Computed values

compound & theory & remark & result \\
\hline
gas-phase reaction SeH(NHMe) → SeH + NHMe & r2SCAN-D4//PBE0-D3(BJ) & not checked against measurements & bond dissociation enthalpy at 298 K 201.5 kJ/mol \\
the gas-phase dissociation ReO(OH) → Re(OH) + O & r2SCAN-D4//ωB97X-D3(BJ) & not checked against measurements & bond dissociation energy at 0 K 7.14 eV \\